Crystal	Symmetry	Method	Remark	ΔH_mix relative to LaS (Fm3̄m) and ScS (Fm3̄m) [meV per atom]
La2ScS3	Immm	SCAN	doubtful: it includes the strain energy of another functional's geometry	77.22